Simulation summary

Ba2Ga3Si in P6/mmm, #191 | DFT (r2SCAN) | density of states within about 0.4 eV of the Fermi level: 0.430 states/eV per atom | highest zone-centre vibration of the computed cell: 311.8 cm⁻¹ | energy of mixing from BaSi2 and BaGa2 in the P-3m1 structure: -45.99 meV/atom
Mn3ZnO4 in P-43m, #215 | DFT-PBEsol (remark: not the ground state) | density of states within about 0.4 eV of the Fermi level: 0.211 states/eV per atom | spin polarisation near the Fermi level: 83.43 % | shear modulus (Hill average): 20.36 GPa | Young's modulus (Hill average): 58.11 GPa | highest zone-centre vibration of the computed cell: 483.0 cm⁻¹ | largest spin moment on one atom: 4.082 μB